[GGA-PBEsol] AcNaSe₂Sr₂Te₂ [P2/m], +3% strain applied along the [010] axis: energy relative to the unstrained cell = 5.105 meV/atom, uniaxial stress, positive in tension = 1.674 GPa
[WC] B3 BeTe, +2.4% (110) biaxial strain: energy relative to the unstrained cell = 10.21 meV/atom, mean in-plane stress, positive in tension = 3.047 GPa
[r2SCAN meta-GGA] YGaF6 [Fm-3m], -2% biaxial strain in the (001) plane: energy relative to the unstrained cell = 11.76 meV/atom, mean in-plane stress, positive in tension = -5.950 GPa
[r²SCAN+D4] cinnabar-type HgTe, sheared by +1.2% between the [112̄0] and [0001] axes: energy relative to the unstrained cell = 0.243 meV/atom, shear stress = 0.206 GPa
[r2SCAN meta-GGA] Al₂B₂GaP₅ [Cm], +4.5% strain applied along the [010] axis: energy relative to the unstrained cell = 17.56 meV/atom, uniaxial stress, positive in tension = 7.240 GPa
[MACE-MPA-0 (machine-learned potential)] AuCd-type IrMo, (001) in-plane biaxial strain of +2%, no out-of-plane cell relaxation: energy relative to the unstrained cell = 28.29 meV/atom, mean in-plane stress, positive in tension = 14.19 GPa
[r²SCAN+D3(BJ)] O₂Se [Pmc2₁], +1% strain applied along the [010] axis: energy relative to the unstrained cell = 0.146 meV/atom, uniaxial stress, positive in tension = 0.329 GPa
[HSE06 hybrid DFT] O₆Ru₂Sr [P3̄1m], -1.5% (0001) biaxial strain: energy relative to the unstrained cell = 5.563 meV/atom, mean in-plane stress, positive in tension = -4.108 GPa
[GGA-PBEsol] AsGa₂InP₂ [I4̄m2], +3.6% (001) biaxial strain: energy relative to the unstrained cell = 18.10 meV/atom, mean in-plane stress, positive in tension = 3.538 GPa
[HSE12s] As₄PdSr₃ [Immm], +2.4% (001) biaxial strain: energy relative to the unstrained cell = 9.265 meV/atom, mean in-plane stress, positive in tension = 2.210 GPa
[PET-OMat-S (machine-learned potential)] chalcopyrite LiInTe2 [I-42d], +2.4% biaxial strain in the (110) plane: energy relative to the unstrained cell = 5.028 meV/atom, mean in-plane stress, positive in tension = 0.984 GPa
[DFT-LDA] Pb2SnSTe2 [P3m1], +1.6% biaxial strain in the (0001) plane: energy relative to the unstrained cell = 3.190 meV/atom, mean in-plane stress, positive in tension = 1.123 GPa